We ran r2SCAN meta-GGA on ZnAuHf (space group P-6m2, No. 187) and found that its ε2^inter(3 eV) is 11 and its ε2^inter(5 eV) is 8.1. We ran r2SCAN meta-GGA on K2BiInO4 (space group P2/m) and found that its hole mass 2° off the a-axis is 0.89 m₀, its effective hole mass parallel to b is 2.9 m₀ and its valence-band hole effective mass at an angle of 2° to the reciprocal axis c* is 4.6 m₀. We ran r2SCAN meta-GGA on Th6AsSe2S3 (space group C2/m, No. 12) and found that its λ_dip (reflectance) is 420 nm and its reflectance at the dip is 15 %. When GaCu2ErSr2O7 (space group Ima2, No. 46) is calculated with r2SCAN meta-GGA, the electron effective mass me* along the c direction is 0.72 m₀, the electron m* (∥ b) is 0.72 m₀ and the electron effective mass me* along the a direction is 44 m₀. When BaY2Ag3 (space group P4/mmm) is calculated with r2SCAN meta-GGA, the volume-normalised absorption cross-section of a small spherical particle in water over 400–700 nm is 27 μm²/μm³ and the volume-normalised absorption cross-section of a small spherical particle in water over 700–1350 nm is 9.8 μm²/μm³. We ran r2SCAN+SOC on BaMgZnV2O8 (space group Iba2) and found that its bandgap (r2SCAN, SOC included) is 3.55 eV. When YAgZn (space group C2/m) is calculated with r2SCAN meta-GGA, the distance between nearest zinc atoms is 2.52 Å, the nearest-neighbour Ag–Zn distance is 2.63 Å and the nearest-neighbour Y–Ag distance is 2.99 Å. We ran r2SCAN+rVV10 on C8H32N4O16P4 (space group P-1, No. 2) and found that its formation energy is -0.92 eV atom⁻¹.